Simulation summary

crystal; symmetry; theory; result
monoclinic Au₄K₄SSe₃; Pm; DFT (r2SCAN); electron effective mass 0.47 mₑ
rhombohedral ClCsHRb; R3m; MS-PBEl; calculated Eg 3.87 eV